monoclinic HfO2 in P21/c, In on Hf's site next to Mg on Hf's site, in its lowest form at each charge; hybrid DFT (HSE06) (remark: not checked against measurements); relaxation volume in charge state -1 with the Fermi level at the valence band maximum 2.3 Å^3; relaxation volume in charge state -1 with the Fermi level at the conduction band minimum 2.2 Å^3; slope of defect formation energy vs. (001) biaxial tensile strain, charge state -1, Fermi level at VBM -61 meV/%; dE_f/dε (uniaxial stress ∥ [100], tensile ε > 0, q = -1, E_F = E_VBM) -80 meV/%
gallium phosphide (GaP), substitutional Pt on the Ga site, energetically preferred configuration in each charge state; DD-r2SCAN (remark: the spin is unsure; not checked against measurements); V_rel (q = 0) -1.2 Å^3; slope of the defect formation energy versus biaxial strain in the (001) plane (tensile positive) for charge state 0 8 meV/%; strain coefficient of the formation energy for uniaxial stress along [110], tension positive, charge state q = 0 4 meV/%
α-Al2O3 in R-3c, No. 167, substitutional Hf on the Al site neighboring substitutional Ca on the Al site, energetically preferred configuration in each charge state; DD-r2SCAN (remark: not checked against measurements); relaxation volume in charge state +1 with the Fermi level at the valence band maximum 22.6 Å^3; relaxation volume in charge state +1 with the Fermi level at the conduction band minimum 30.7 Å^3
4H-SiC in P63mc, Sc on Si's site next to interstitial F, in its lowest form at each charge; DD-r2SCAN (remark: not checked against measurements); V_rel (q = 0) 19.7 Å^3; slope of the defect formation energy versus biaxial strain in the (001) plane (tensile positive) for charge state 0 -435 meV/%; strain derivative of the defect formation energy for uniaxial stress along [100] (tensile strain positive), charge state 0, minimum over defect orientations -174 meV/%; strain sensitivity of the defect formation energy under [100] uniaxial tensile stress, signed maximum over orientations (q = 0) -172 meV/%
HfSiO4 in I4_1/amd, No. 141, substitutional B on the Si site neighboring substitutional Al on the Si site, energetically preferred configuration in each charge state; HSEsol (remark: the pair may not be bound; not checked against measurements); relaxation volume in charge state -2 with the Fermi level at the valence band maximum -0.9 Å^3; relaxation volume in charge state -2 with the Fermi level at the conduction band minimum -8.1 Å^3; slope of defect formation energy vs. (001) biaxial tensile strain, charge state -2, Fermi level at VBM 48 meV/%; lowest slope of formation energy vs. tensile strain among defect orientations, uniaxial stress along [100], charge -2, Fermi level at the valence band maximum 22 meV/%; max. dE_f/dε over orientations (uniaxial stress ∥ [100], tensile ε > 0, q = -2, E_F = E_VBM) 24 meV/%